Computed values

According to GGA-PBEsol, In2GaAlP2As2 (C2) has an isotropic aggregate VS of 2.793 km s⁻¹ and a Debye characteristic temperature from elastic data of 321.3 K. At the PET-OMAD-S (machine-learned potential) level, ZrTi5Sn2 (Pmm2) shows an isotropic aggregate VS of 2.625 km s⁻¹ and a Debye characteristic temperature from elastic data of 333.2 K. According to MACE-MPA-0+D3(BJ) (machine-learned potential), ZrTi₃Si₄O₁₆ (C2, #5) has an isotropic aggregate VS of 4.309 km s⁻¹ and a Debye characteristic temperature from elastic data of 685.6 K. At the PET-OMat-S (machine-learned potential) level, Sc₅Sb₂P₂Se (C2/m, #12) shows an isotropic aggregate VS of 3.151 km s⁻¹ and a Debye characteristic temperature from elastic data of 373.0 K. At the GGA-PBEsol level, Hf₄Zn₂In₅ (P2/m, #10) shows an isotropic aggregate VS of 2.356 km s⁻¹ and a Debye characteristic temperature from elastic data of 287.6 K. According to GGA-PBEsol, AlInV₂O₈ (C2/m, #12) has an isotropic aggregate VS of 3.590 km s⁻¹ and a Debye characteristic temperature from elastic data of 517.0 K. According to MACE-MPA-0 (machine-learned potential), Mn₆Fe₃CoNi₂ (Cm, #8) has an isotropic aggregate VS of 3.364 km s⁻¹ and a Debye characteristic temperature from elastic data of 503.5 K. At the PET-OMat-S (machine-learned potential) level, Rb₄TeSSe₄ (Cm, #8) shows an isotropic aggregate VS of 1.306 km s⁻¹ and a Debye characteristic temperature from elastic data of 130.6 K.